First-principles data

1. intermetallic MnFe2Co3 (space group P4/mmm, no. 123): r2SCAN meta-GGA reflectivity at 450 nm 52 %, reflectivity at 550 nm 53 %, reflectivity at 633 nm 55 %, reflectivity at 650 nm 55 %
2. YSbS (space group P4/nmm, no. 129): r2SCAN meta-GGA reflectivity at 450 nm 41 %, reflectivity at 550 nm 38 %, reflectivity at 633 nm 45 %, reflectivity at 650 nm 48 %